| Compound | Space group | System | Functional | Result |
|---|---|---|---|---|
| Sc<sub>5</sub>SeS<sub>4</sub> | R-3m | Te-for-Se substitution (Te<sub>Se</sub>), 1 in 4 | r²SCAN | lattice constant a 3.730 Å; lattice constant c 45.92 Å; mean distance from the doped site to its 6 nearest neighbours 2.907 Å; change in volume per atom 1.370 % |
| Sc6As5Se | C2/m | - | r²SCAN | lattice constant a 6.702 Å; lattice constant b 11.61 Å; lattice constant c 6.703 Å; density 4.886 g/cm³; mean distance to the nearest neighbour 2.710 Å; β of the conventional cell 109.5 ° |